First-principles data

* Si0.5Ge0.5(100)-(2×1), with one Cl on each dimer atom, etch step (*Ge)SiCl3 → *GeCl + SiCl2(g) (SiCl2 leaving; once the site has reacted with 2 HCl), at the Si that starts bonded to Cl at 2.03, Cl at 2.03, Cl at 2.04 and Ge at 2.43 Å, whose 2.03 Å bond breaks, whose 2.43 Å bond breaks, 1.22 nm² cell: transition-state theory on HSE06-D3(BJ)//r2SCAN+rVV10 with a ωB97M-V cluster correction (remark: r2SCAN+rVV10 missed its lab check on barriers; includes the strain of a crowded layer; one random arrangement of the alloy) log10 of the rate constant of crossing the barrier in s⁻¹ (25 °C) -20.1, log10 of the rate constant of crossing the barrier in s⁻¹ (250 °C) -5.6, log10 of the rate constant of crossing the barrier in s⁻¹ (600 °C) 2.2
* amorphous Si3N4 with 4.3 NH2 and 4.3 NH per nm², reaction NH2* + aniline → NHPh* + NH3 (surface group's replacement), cell area 1.16 nm²: transition-state theory on rev-vdW-DF2//r2SCAN+rVV10 (remark: not checked against measurements; a lower path may exist; its edge-sharing tetrahedra may be unusually reactive; one patch of a glass that a learned potential made) log10 of the rate constant of crossing the barrier in s⁻¹ (from the adsorbed state, 100 °C) -9.1, log10 of the rate constant of crossing the barrier in s⁻¹ (from the adsorbed state, 200 °C) -4.4, log10 of the rate constant of crossing the barrier in s⁻¹ (from the adsorbed state, 300 °C) -1.4, log10 of the rate constant of crossing the barrier in s⁻¹ (from the adsorbed state, 400 °C) 0.7
* Si(001)-(2×1):H surface, apart from the reacting sites, reaction SiH3Cl(g) → SiH2Cl* + H* (dissociative adsorption) at the two atoms of one dimer (bare Si and bare Si), 2.36 nm² supercell: transition-state theory on r2SCAN+rVV10 (remark: this method missed its lab check on barriers) log10 of the rate constant of crossing the barrier in s⁻¹ (from the adsorbed state, 800 °C) 11.9, log10 of the rate constant of crossing the barrier in s⁻¹ (from the adsorbed state, 1000 °C) 12.0
* clean Si(001)-2×1, with its top layer of Ge, reaction C (second layer) + Ge (top layer) → C (top layer) + Ge (second layer) (direct exchange between the top two layers; the two bonded atoms swap places directly, with no adatom or vacancy to help), 2.36 nm² cell: transition-state theory on rev-vdW-DF2//r2SCAN+rVV10 (remark: not checked against measurements) log10 of the rate constant of crossing the barrier in s⁻¹ (400 °C) -2.4, log10 of the rate constant of crossing the barrier in s⁻¹ (600 °C) 1.3, log10 of the rate constant of crossing the barrier in s⁻¹ (800 °C) 3.7, log10 of the rate constant of crossing the barrier in s⁻¹ (1000 °C) 5.3
* hydroxylated α-Al2O3(0001), with 15.3 bridging OH per nm², reaction O-H* + SiH3(NSi2H6) → O-SiH3* + disilazane (first ligand exchange), 1.37 nm² cell: transition-state theory on rev-vdW-DF2//r2SCAN+rVV10 (remark: r2SCAN+rVV10 missed its lab check on barriers) log10 of the rate constant of crossing the barrier in s⁻¹ (from the adsorbed state, 100 °C) 2.4, log10 of the rate constant of crossing the barrier in s⁻¹ (from the adsorbed state, 200 °C) 4.3, log10 of the rate constant of crossing the barrier in s⁻¹ (from the adsorbed state, 300 °C) 5.6, log10 of the rate constant of crossing the barrier in s⁻¹ (from the adsorbed state, 400 °C) 6.5
* clean InAs (110), reaction N (adatom) + As (top layer) → N (top layer) + As (adatom) (an adatom's exchange into the top layer), 1.57 nm² supercell: transition-state theory on HSE06-D3(BJ)//r2SCAN+rVV10 (remark: not checked against measurements) log10 of the rate constant of crossing the barrier in s⁻¹ (from an intermediate, 400 °C) 4.1, log10 of the rate constant of crossing the barrier in s⁻¹ (from an intermediate, 550 °C) 5.6, log10 of the rate constant of crossing the barrier in s⁻¹ (from an intermediate, 700 °C) 6.7
* α-cristobalite SiO2(101) with 4.9 single Si-OH groups per nm², reaction O-Si(nPr)Cl2* + H2O → O-SiCl2(OH)* + C3H8 (co-reactant's ligand exchange; following O-H* + Si(nPr)Cl3 → O-Si(nPr)Cl2* + HCl; the grafted Si is bonded to one O of the surface), 1.63 nm² supercell: transition-state theory on RPBE//r2SCAN+rVV10 (remark: r2SCAN+rVV10 missed its lab check on barriers; a higher saddle may lie on the way) log10 of the rate constant of crossing the barrier in s⁻¹ (from the adsorbed state, 300 °C) -9.6, log10 of the rate constant of crossing the barrier in s⁻¹ (from the adsorbed state, 400 °C) -6.4
* hydroxylated monoclinic ZrO2(001), with 7.5 bridging OH per nm², reaction O-H* + O-Hf(C5H5)(NMe2)2* → (O)2Hf(C5H5)(NMe2)* + HNMe2 (later ligand exchange; following O-H* + HfCp(NMe2)3 → O-Hf(C5H5)(NMe2)2* + HNMe2; the grafted Hf is bonded to two O and one OH of the surface), 1.07 nm² cell: transition-state theory on rev-vdW-DF2//r2SCAN+rVV10 (remark: r2SCAN+rVV10 missed its lab check on barriers; the products lie above the transition state) log10 of the rate constant of crossing the barrier in s⁻¹ (100 °C) 9.3, log10 of the rate constant of crossing the barrier in s⁻¹ (200 °C) 10.0, log10 of the rate constant of crossing the barrier in s⁻¹ (300 °C) 10.5, log10 of the rate constant of crossing the barrier in s⁻¹ (400 °C) 10.8
* hydroxylated monoclinic HfO2(-111), with 2.3 terminal OH and 2.3 bridging OH per nm², reaction O-H* + SiH2(NEt2)2 → O-SiH2(NEt2)* + HNEt2 (first ligand exchange), 1.31 nm² cell: transition-state theory on HSE06-D3(BJ)//r2SCAN+rVV10 (remark: r2SCAN+rVV10 missed its lab check on barriers; a barrierless path may exist; a higher saddle may lie on the way; a lower path may exist; the products lie above the transition state; the reference surface relaxed to a lower form) log10 of the rate constant of crossing the barrier in s⁻¹ (from the adsorbed state, 100 °C) 10.9, log10 of the rate constant of crossing the barrier in s⁻¹ (from the adsorbed state, 200 °C) 11.2, log10 of the rate constant of crossing the barrier in s⁻¹ (from the adsorbed state, 300 °C) 11.4, log10 of the rate constant of crossing the barrier in s⁻¹ (from the adsorbed state, 400 °C) 11.5
* Cl-covered Rh(111) (4.0 Cl atoms per nm² on the terrace), etch step *RhCl2 + *Cl → RhCl3(g) (the Rh is an adatom, and takes Cl from the terrace), 0.99 nm² supercell: transition-state theory on RPBE//r2SCAN+rVV10 (remark: not checked against measurements; a higher saddle may lie on the way; its electronic state is in doubt; r2SCAN+rVV10's magnetism here may be an artefact; the products lie above the transition state) log10 of the rate constant of crossing the barrier in s⁻¹ (25 °C) 7.8, log10 of the rate constant of crossing the barrier in s⁻¹ (250 °C) 9.9, log10 of the rate constant of crossing the barrier in s⁻¹ (600 °C) 11.0
* adsorbate-free Ge(100) reconstructed p(2×2) with buckled dimers, reaction MoO2Cl2 → MoO2Cl* + Cl* (dissociative adsorption), 1.28 nm² supercell: transition-state theory on RPBE//r2SCAN+rVV10 (remark: r2SCAN+rVV10 missed its lab check on barriers) log10 of the rate constant of crossing the barrier in s⁻¹ (from the adsorbed state, 100 °C) 8.1, log10 of the rate constant of crossing the barrier in s⁻¹ (from the adsorbed state, 200 °C) 9.1, log10 of the rate constant of crossing the barrier in s⁻¹ (from the adsorbed state, 300 °C) 9.8, log10 of the rate constant of crossing the barrier in s⁻¹ (from the adsorbed state, 400 °C) 10.2
* otherwise bare AlN(11-20), reaction H* + H* → H2(g) (recombinative desorption) at two bonded surface atoms (Al-H and N-H), 1.07 nm² supercell: transition-state theory on rev-vdW-DF2//r2SCAN+rVV10 (remark: r2SCAN+rVV10 missed its lab check on barriers) log10 of the rate constant of crossing the barrier in s⁻¹ (1100 °C) 7.9, log10 of the rate constant of crossing the barrier in s⁻¹ (1350 °C) 8.7, log10 of the rate constant of crossing the barrier in s⁻¹ (1600 °C) 9.3
* clean Si(001)-2×1, reaction BH3(g) → BH2* + H* (dissociative adsorption; BH2 goes to the Sn atom and H to the Si atom) at the two atoms of one dimer (bare Si and bare Sn), 2.36 nm² cell: transition-state theory on HSE06-D3(BJ)//r2SCAN+rVV10 (remark: r2SCAN+rVV10 missed its lab check on barriers) log10 of the rate constant of crossing the barrier in s⁻¹ (from the adsorbed state, 400 °C) 11.4, log10 of the rate constant of crossing the barrier in s⁻¹ (from the adsorbed state, 600 °C) 11.8, log10 of the rate constant of crossing the barrier in s⁻¹ (from the adsorbed state, 800 °C) 12.1, log10 of the rate constant of crossing the barrier in s⁻¹ (from the adsorbed state, 1000 °C) 12.2
* 4H-polytype SiC(000-1) otherwise covered by H, reaction BH2* → BH* + H* (decomposition of an adsorbed fragment; the group's H moves to a surface C atom that is two bonds from its site) at two neighbouring top atoms (C-BH2 and bare C), 0.98 nm² supercell: transition-state theory on r2SCAN+rVV10 (remark: this method missed its lab check on barriers) log10 of the rate constant of crossing the barrier in s⁻¹ (1100 °C) 9.1, log10 of the rate constant of crossing the barrier in s⁻¹ (1350 °C) 9.7, log10 of the rate constant of crossing the barrier in s⁻¹ (1600 °C) 10.2
* hydroxyl-terminated β-Ga2O3(010), 5.8 terminal OH and 5.8 bridging OH per nm², reaction O-H* + ZnMe2 → O-ZnMe* + CH4 (first ligand exchange), 1.37 nm² supercell: transition-state theory on rev-vdW-DF2//r2SCAN+rVV10 (remark: r2SCAN+rVV10 missed its lab check on barriers) log10 of the rate constant of crossing the barrier in s⁻¹ (from the adsorbed state, 300 °C) 10.5, log10 of the rate constant of crossing the barrier in s⁻¹ (from the adsorbed state, 400 °C) 10.9
* hydroxylated anatase TiO2(001), with 4.7 terminal OH per nm², etch step *Ti + *OH + HF(g) + H2O(g) → *Ti-F + H2O(g) + H2O(g) (HF turning OH into H2O, with H2O as the proton's relay), 1.28 nm² cell: transition-state theory on ωB97M-V//r2SCAN+rVV10 (remark: not checked against measurements; the products lie above the transition state) log10 of the rate constant of crossing the barrier in s⁻¹ (from the adsorbed state, 25 °C) 3.2, log10 of the rate constant of crossing the barrier in s⁻¹ (from the adsorbed state, 250 °C) 7.1, log10 of the rate constant of crossing the barrier in s⁻¹ (from the adsorbed state, 600 °C) 9.2